First-principles data

When Ca2SbN3 (C2/m, #12) is calculated with diffusion Monte Carlo on cohesion (with LDA's fixed nodes, against r²SCAN), the correction by diffusion Monte Carlo to the cohesive energy is -0.02 eV per atom.